Simulation summary

According to DFT-r2SCAN, W at the Σ13 (431)[-111] symmetric tilt grain boundary in bcc Mo (X_Mo substitutional at the GB, distance to GB plane 2.9 Å, one X atom per 1.01 nm²) (remark: this method missed its lab check) has a segregation energy from a substitutional site in bulk Mo (negative if bound) of 0.03 eV.